fluorinated monoclinic HfO2(-111), with 18.3 F per nm², Si atom (bonded to 2 H and 2 N) of intact adsorbed SiH2(NHtBu)2, coverage 0.76 per nm²; r²SCAN ΔSCF on r²SCAN+rVV10 geometries (remark: not checked against measurements; the surface is metastable, as it has a lower form; a bond of the surface opens); core-level Si 2p3/2 binding-energy shift (relative to Si bonded to 2 H and 2 N in gaseous SiH2(NHtBu)2): 0.60 eV; initial-state part of the Si 2p3/2 shift (relative to Si bonded to 2 H and 2 N in gaseous SiH2(NHtBu)2): 1.71 eV; final-state (screening) part of the Si 2p3/2 shift (relative to Si bonded to 2 H and 2 N in gaseous SiH2(NHtBu)2): -1.11 eV
atomic C on the Ni-terminated δ-Ni2Si(100) surface, axes b < a < c, 1.9 C atoms/nm², most stable site; rev-vdW-DF2; Δz of C from the topmost clean-surface atoms (positive outward): 0.42 Å; closest carbon–nickel contact distance: 1.80 Å; closest carbon–silicon contact distance: 2.01 Å; partial charge on C from Bader analysis: -0.91 e
Mo substituting for Ru at the coincidence interface of RuAl(110) with Si-terminated 3C-SiC(111), one solute atom per 1.64 nm², matched at 13:20 surface cells, rotated by 16.1°, SiC strained by 0.8% and -1.3%; r2SCAN (remark: not checked against measurements; an idealized interface, with no sites tried inside the SiC; the host has moments that may be an artifact); min E_seg vs. substitutional solute in bulk RuAl (E_seg < 0: segregation favored): -0.52 eV
polar tetragonal (P4mm) PbTiO3(001) slab between the (001) faces of two short-circuited rhodium electrodes, 16 cation planes thick, ending in TiO2 below and PbO above, fcc Rh strained to fit the film, abrupt single-domain model, polarized away from the top interface, planes counted from the interface that the polarization points away from; r²SCAN+rVV10 (remark: not checked against measurements); mean QTAIM charge of the cations in cation plane 13: 1.43 e; mean QTAIM charge of the cations in cation plane 14: 2.30 e; mean QTAIM charge of the cations in cation plane 15: 1.43 e; mean QTAIM charge of the cations in cation plane 16: 2.03 e
gas-phase reaction IrCl(CO)3 + H2O2 → Ir(OOH)(CO)3 + HCl; transition-state theory with Eckart tunneling on CCSD(T)//ωB97X-D3(BJ) (remark: the same calculation in ωB97M-V missed its lab check on rates; its basis overbinds saddles with such heavy atoms, so the barrier is probably too low); log10 of the high-pressure-limit rate constant (cm³ molecule⁻¹ s⁻¹) at 100 °C: -23.3; log10 of the high-pressure-limit rate constant (cm³ molecule⁻¹ s⁻¹) at 200 °C: -21.5; log10 of the high-pressure-limit rate constant (cm³ molecule⁻¹ s⁻¹) at 300 °C: -20.3; log10 of the high-pressure-limit rate constant (cm³ molecule⁻¹ s⁻¹) at 400 °C: -19.5
amorphous In-Ga oxide (In:Ga = 1:2), In atom (bonded to 6 O at 2.07 to 2.35 Å), defect-free, quenched sample 8; r2SCAN (remark: such values missed their lab check, which had only other elements; a learned potential made the glass; the sign means little, as η is near 1); ¹¹⁵In C_Q: 239 MHz; EFG tensor asymmetry: 0.96
*CH2CHCH(CH2)O → *CH2CHCHCH2 + *O over Rh(100); optB88-vdW//rev-vdW-DF2 (remark: the same calculation in rev-vdW-DF2 missed its lab check); ETS − EIS, with the adsorbed reactant as initial state: 0.62 eV
monoclinic HfO2(010) slab contacted on both sides by TiN(001), with a surplus of 7.5 O atoms nm⁻², Ti atom (bonded to 3 O at 1.92 to 2.19 Å and 3 N at 2.12 to 2.25 Å; bonded to the added O; 0.4 Å outside the electrode's outer plane) at O on N's site (0.3 Å into the electrode from the electrode's outer plane) in a stack; r²SCAN ΔSCF (remark: atoms' shifts narrowly missed their lab check; one small model of the interface); Fermi-level-referenced Ti 2p3/2 binding energy (calibrated with one measured line): 456.33 eV; Ti 2p core-level shift (CLS) referenced to the mean binding energy within the electrode in the absence of the defect: 1.18 eV
m-ZrO2, Ti substituting for Zr neighboring the O self-interstitial, charge 0; r2SCAN (remark: such values missed their lab check); initial-state ΔBE(O 1s) vs. defect-free crystal (single atom at r = 1.1 Å from defect center): 2.66 eV; initial-state ΔBE(O 1s) vs. defect-free crystal (single atom at r = 1.5 Å from defect center): 1.88 eV; initial-state ΔEB(O 1s), defective minus perfect crystal, for a single atom 2.1 Å from the defect centre (lower signed value of 2 site types there): -0.16 eV; initial-state O 1s core-level binding energy shift relative to the pristine crystal for an atom 2.1 Å from the defect center (higher value of 2 inequivalent site types at that distance): 0.12 eV; initial-state ΔBE(O 1s) vs. defect-free crystal (single atom at r = 2.2 Å from defect center): 0.10 eV; initial-state ΔBE(O 1s) vs. defect-free crystal (single atom at r = 2.7 Å from defect center): 0.47 eV
TiSi2O6 (amorphous), one Ne atom, at one cell's bottleneck, in a ring of 1 Ti, 7 Si and 8 O atoms, centred 1.75 Å from the nearest atom of the undisturbed glass, closest contact Ne to O 2.46 Å; r²SCAN+rVV10 (remark: not checked against measurements; a learned potential made the glass); permeation energy barrier ΔE_perm (top of the easiest pathway through the glass, with the free gas as zero): 0.29 eV; overall diffusion barrier along the optimal minimum-energy path (MEP) through the glass, referenced to the lowest-energy site: 0.45 eV; ΔE_ZPE for the barrier to permeation: 0.03 eV
α-cristobalite SiO2(101) with 4.9 single silanols per nm², C atom (in C7H9Mn; bonded to H, 2 C and Mn; one of 4 alike) of the adsorbed product of the step O-H* + Mn(EtCp)2 → O-Mn(EtCp)* + EtCpH, coverage 0.61 per nm²; r²SCAN+rVV10 (remark: the product may have lower forms); bond length d(C-H): 1.08 Å; r(C-C): 1.42 Å; bond length d(C-Mn): 2.33 Å; height above the topmost non-hydrogen atom of the adsorbate-free surface: 2.3 Å
one Sr atom on free-standing monolayer 1H-MoTe2 with O in place of one Te of the upper face; RPBE on r²SCAN+rVV10 geometries (remark: the same calculation in r2SCAN+rVV10 missed its lab check); E_sheet + E_free atom − E_sheet+atom at the most stable site: 1.69 eV; ETS (through-sheet penetration, free atom = 0): 1.13 eV; energy change from an adatom on the pristine sheet to the most stable site: -1.27 eV; ETS for penetration vs. adatom on the pristine sheet: 1.55 eV